compound	symmetry	method	result
C11H16Cl3N5Pd	P-1	r²SCAN+rVV10 shifted to the HSE06 gap	589 nm refractive index along an indicatrix axis inclined at 32° to b 1.62; n (λ = 589 nm, E at 17° to a) 1.87; refractive index at 52° from [001] at a wavelength of 589 nm 1.95
GdHICl	P63mc	r²SCAN+rVV10 shifted to the HSE06 gap	n_⊥c (λ = 589 nm) 2.18; refractive index n_c at 589 nm 2.10